First-principles data

F-terminated amorphous HfO2 (6.7 F nm⁻²), surface O atom (bonded to 3 Hf, and to Cl of the adsorbate; 2.6 Å below the adsorbate-free surface's top heavy atom) beside intact adsorbed ClF3, surface coverage 0.84 nm⁻² | r2SCAN+rVV10 (remark: one small patch, and a learned potential made the glass; the surface is metastable, as it has a lower form; partly dissociated, with a bond stretched by over 18%; at best metastable, as a reacted form is lower) | shortest bond length O-Hf: 2.16 Å | longest bond length O-Hf: 2.32 Å | bond length O-Cl (to the adsorbate): 2.05 Å
bare rutile TiO2(110), surface O atom (bonded to 2 Ti, and to In of the adsorbate; level with the adsorbate-free surface's top heavy atom; one of 2 alike) beside the adsorbed product of the step InMe3 → InMe2* + Me*, coverage 0.87 per nm² | HSE06 ΔSCF on r2SCAN+rVV10 geometries (remark: its lab check passed, but had no case like this; the product may have lower forms) | core-level O 1s binding energy (from the vacuum level of the adsorbate-free surface, calibrated to one measured line): 535.72 eV | core-level O 1s binding-energy shift (relative to the substrate's own line): -0.42 eV
gas-phase oxidative addition Ru(acac)2(CO) + HI → RuH(acac)2I(CO), acac: acetylacetonate | PBE0-D3(BJ)//ωB97X-D3(BJ) (remark: the same calculation in ωB97M-V missed its lab check on transition metals' reaction enthalpies; a species has a lower, rearranged form) | reaction enthalpy at 298 K: -9.3 kJ/mol
Si-I, Zn–S complex (Zn_Si–S_Si), lowest-energy configuration for each charge state | DD-r2SCAN | isotropic principal value of the elastic dipole (positive if it expands the crystal) (charge 0): 0.2 eV
H3PO4 attack on a Ge(OH)-OGeOH cluster representing GeO with Ge–O bond rupture in aqueous medium, 3 additional explicit H₂O, etchant at 1 mol L⁻¹, associative reaction path | r2SCAN-D4/SMD//B3LYP-D4 (remark: this method missed its lab check; in ωB97M-V/SMD it lies below a neighboring minimum, so is no barrier from that side) | Gibbs energy of the second transition state relative to the separated reactants (H transfer, 25 °C): -32.6 kJ/mol
gas-phase silylation NbCp(CO)4 + SiH4 → Nb(SiH3)(CO)4 + CpH | ωB97X-D3(BJ) (remark: an atom bridges the metal and another atom in the product) | Nb-Si distance (new bond in the first product): 2.40 Å | Nb-Si Mayer bond order (new bond in the first product): 1.02 | Hirshfeld charge on the Nb in the first product: 0.31 e
In-Ga-Zn oxide (amorphous, 10:1:1 metal atomic ratio), O atom (bonded to 3 In and 1 Ga; 3.01 Å from the defect) at interstitial H (charge -1; as a hydroxyl; nearest metals Ga at 2.4 Å, In at 2.6 Å, In at 2.7 Å, In at 2.7 Å and In at 3.2 Å) | DFT (r2SCAN) (remark: such values missed their lab check; a learned potential made the glass; metals trap two of the electrons, and in HSE06 such forms are almost never as stable as charge +1; includes a lasting rearrangement of the glass) | quadrupole coupling C_Q of ¹⁷O: -4.00 MHz | field-gradient asymmetry η: 0.60
zinc-blende Ge0.5Si0.5, Cd at the Si position (Cd_Si), ordered host, 1×10²⁰ defects per cm³ in charge state -2, excluding free-carrier scattering | HSE06 (partly with r2SCAN force constants) + T-matrix and Boltzmann transport (remark: the same calculation in r2SCAN missed its lab check on dopants that give free carriers; the real, disordered material conducts heat much less well) | lattice thermal conductivity at 300 K (free paths limited by boundaries to 20 nm): 7.62 W/(m K) | lattice thermal conductivity at 300 K (free paths limited by boundaries to 100 nm): 14.9 W/(m K) | lattice thermal conductivity at 300 K (free paths limited by boundaries to 1000 nm): 24.5 W/(m K)
atomic I adsorbed on Ru(0001) precovered with 2.9 tmm per nm², 1.02 nm² cell, tmm: trimethylenemethane | RPBE//rev-vdW-DF2 (remark: the same calculation in rev-vdW-DF2 missed its lab check on clean surfaces) | adsorption energy (negative if bound): -1.94 eV | change in adsorption energy from the clean surface (positive if weaker): 1.04 eV
AlH(CH3) adsorbed on Al/Rh-terminated RhAl(110) precovered with 5.9 Cl per nm², 1.01 nm² cell | rev-vdW-DF2 (remark: this method missed its lab check on clean surfaces; a bond is so stretched that an adsorbate may be little more than its pieces) | change in adsorption energy from the clean surface (positive if weaker): -0.02 eV
NbP (I41md), free-standing 0.67 nm thick (100) film, 4 atomic layers, with 2.6 N atoms/nm² adsorbed in an ordered layer on the top face | DFT (r2SCAN) (remark: this method missed its lab check on elements' work functions; magnetic here, unlike the bulk, perhaps spuriously) | work function (mean of the top and bottom faces): 4.87 eV
near-interface Ga dangling bond (three As neighbours) with an extra Cl, HfO2 on GaAs(110), GaAs side of interface 2, the lower (110) face of GaAs against HfO2, 0.9 Å in | hybrid DFT (HSE06) (remark: one site in one model; the site was built around H, so may be tight; a lower structure may be missing; the passivant also bonds to other atoms; not checked against measurements) | binding energy (positive if bound) relative to a free Cl atom (charge 0 before and after): 3.60 eV | binding energy (positive if bound) relative to a free Cl atom (Fermi level at the VBM of GaAs): 2.48 eV | binding energy (positive if bound) relative to a free Cl atom (Fermi level at mid-gap of GaAs): 3.10 eV | binding energy (positive if bound) relative to a free Cl atom (Fermi level at the CBM of GaAs): 3.48 eV
Mg adatom on Os(0001) | DFT (PBEsol) (remark: the same calculation in r2SCAN+rVV10 missed its lab check on barriers) | hopping diffusion barrier in the easiest direction: 0.093 eV
amorphous Ga-Zn oxide (Ga:Zn = 2:1), O atom (neighbours Ga at 1.84 Å (which has 4 O), Ga at 1.87 Å (4 O), Zn at 2.06 Å (2 O); 3.32 Å from the defect) at an O vacancy (charge 0; the missing O was bonded to 2 Ga and 2 Zn; nearest metals Zn at 1.6 Å, Zn at 1.6 Å, Ga at 1.9 Å, Ga at 2.5 Å and Ga at 3.5 Å), 1 eV broadening, energy scale calibrated to ZnO's measured peak | r2SCAN with a full core hole (remark: such values missed their lab check; a learned potential made the glass) | onset of the O K-edge absorption (where the cross-section reaches 0.25 Mb): 532.37 eV | centroid of the O K-edge absorption (over 528 to 548 eV): 538.57 eV | peak energy of the O K-edge absorption (1st of 3 peaks): 533.8 eV | peak energy of the O K-edge absorption (2nd of 3 peaks): 537.2 eV | peak energy of the O K-edge absorption (3rd of 3 peaks): 544.7 eV
Ti substituting for Si near the interface of SiO2 on Si3N4, z = 1.1 Å into a-SiO2 (z = 0 at interface 2), bonding neighbors: 1 N, 3 O | hybrid DFT (HSE06) (remark: one site in one model) | net spin moment (charge state -1): 1 μB | length of the Ti atom's shortest bond, to O (charge state -1): 1.894 Å | intrinsic atomic orbital (IAO) charge of the Ti atom (charge state -1): 1.37 e | largest Hirshfeld spin of one atom, on Ti (charge state -1): 0.89 μB
amorphous phase of Si4O5N2, reaction Si-O + HBr → Si-Br + H-O of one molecule with one Si-O bond, a single typical 1.66 Å bond between the attacked Si (bound to 3 O, 1 N) and the leaving O (bound to 2 Si, bond angle 93°) | r2SCAN+rVV10 (remark: this method missed its lab check on reaction energies; a learned potential made the glass; the attacked bond doesn't fully break) | free energy of reaction (each gas at 1 bar, 25 °C): 1.84 eV | free energy of reaction (each gas at 1 bar, 400 °C): 2.42 eV | free energy of reaction (each gas at 1 bar, 900 °C): 3.16 eV